Computed values

r²SCAN shifted to the HSE06 gap run on Li2SeO4·H2O (space group P21) finished: static refractive index n(0) = 1.56, ε_∞ = 2.44, real part of the complex refractive index at 589 nm = 1.57, optical birefringence (λ → ∞) = 0.023, optical birefringence at 589 nm = 0.023, V-number = 61
r²SCAN+U+rVV10 shifted to the HSE06 gap run on Tl2MnUCl8 (space group P2/m) finished: static refractive index n(0) = 1.84, ε_∞ = 3.40, real part of the complex refractive index at 589 nm = 1.89, optical birefringence (λ → ∞) = 0.113, optical birefringence at 589 nm = 0.131, absorption threshold for vertical transitions at α = 1 μm⁻¹ = 3.33 eV